Calculated properties

We ran DD-RSH-CAM on a Ti_{Hf} center in monoclinic hafnium(IV) oxide (remark: this charge state isn't settled) and found that its distance between Ti and its nearest neighbor O in the +2 charge state is 1.89 Å, its Ti displacement from the ideal lattice site, charge state +2 is 0.26 Å, its distance between Ti and its nearest neighbor O in the 0 charge state is 1.87 Å, its Ti displacement from the ideal lattice site, charge state 0 is 0.10 Å, its distance between Ti and its nearest neighbor O in the -1 charge state is 2.02 Å and its Ti displacement from the ideal lattice site, charge state -1 is 0.06 Å.